Simulation summary

InGaZnO4 [P2/m], Al on Ga's site next to interstitial F, Ga and Zn ordered in rows, charge +2, spin 3/2, about C1 symmetry, nucleus: Ga with 5 O at 1.89 to 2.10 Å, 4.38 Å from the atom with the most spin
functional: HSE
remark: the isotropic part lacks core polarization
⁶⁹Ga isotropic hyperfine coupling: -32.4 MHz
axial hyperfine coupling constant b of ⁶⁹Ga (with A∥ = a + 2b): -0.85 MHz

beta-Ga2O3 [C2/m], N on O's site, charge 0, spin 1/2, on the O site with 3 Ga at a mean 1.87 Å, about Cs symmetry, nucleus: Ga with 4 O at 1.83 to 1.86 Å, 3.39 Å from the atom with the most spin, mean of 2 alike
functional: DD-PBE0 on HSE06 geometries
remark: the isotropic part lacks core polarization
⁶⁹Ga isotropic hyperfine coupling: -6.12 MHz
axial hyperfine coupling constant b of ⁶⁹Ga (with A∥ = a + 2b): 0.39 MHz